- Ga2Se2Te (space group R-3m), on the lattice of Sb2Se2Te: rVV10 density of states within about 0.2 eV of the Fermi level 0.588 states/eV per atom
- CaMg2Pt2 (space group I4/mmm, tetragonal), on the lattice of CaMg2Au2: PBEsol density of states within about 0.2 eV of the Fermi level 0.369 states/eV per atom, Drude plasma energy (mean over directions) 5.120 eV, Drude plasma energy (in the basal plane) 4.136 eV, Drude plasma energy (along c) 6.665 eV, resistivity times mean free path, ρλ (mean over directions) 15.19 10⁻¹⁶ Ω m², resistivity times mean free path, ρλ (in the basal plane) 22.80 10⁻¹⁶ Ω m²